DFT results

When Al(C2H5)2I adsorbed on Al-terminated γ-TiAl(110) is calculated with rev-vdW-DF2 (remark: some starts fell apart, so it may be short-lived), the shortest bond from adsorbate Al to surface Al is 2.61 Å, the minimum adsorbate–surface Al–Ti distance is 2.85 Å, the minimum adsorbate–surface C–Al distance is 2.23 Å, the minimum adsorbate–surface I–Al distance is 2.74 Å, the longest aluminum-carbon bond length in the adsorbate is 2.24 Å and the longest C–C bond in the adsorbed species is 1.53 Å.
When Al(CH3CH(CH2)CH3) adsorbed on Al-terminated RuAl(100) is calculated with rev-vdW-DF2, the shortest bond from adsorbate Al to surface Al is 2.65 Å, the minimum adsorbate–surface Al–Ru distance is 3.12 Å, the minimum adsorbate–surface C–Al distance is 2.37 Å, the d(Al–C) in the adsorbate is 2.15 Å and the longest C–C bond in the adsorbed species is 1.54 Å.
When Al(N(CH₃)₂)3Br on the Al termination of Al₃Ta(110) is calculated with rev-vdW-DF2, the shortest bond from adsorbate Al to surface Al is 3.06 Å, the minimum adsorbate–surface N–Al distance is 2.04 Å, the d(Al–Br) in the adsorbate is 2.39 Å, the longest aluminum-nitrogen bond length in the adsorbate is 2.06 Å and the longest carbon-nitrogen bond length in the adsorbate is 1.50 Å.
We ran rev-vdW-DF2 on Al(acac)Cl adsorbed on Al-terminated θ-CuAl2(001) (acac: acetylacetonate) (remark: the surface itself rearranges) and found that its shortest bond from adsorbate Al to surface Al is 2.57 Å, its minimum adsorbate–surface O–Al distance is 1.85 Å, its minimum adsorbate–surface C–Al distance is 2.10 Å, its longest C–C bond in the adsorbed species is 1.52 Å, its longest aluminum-oxygen bond length in the adsorbate is 1.88 Å and its longest carbon-oxygen bond length in the adsorbate is 1.52 Å.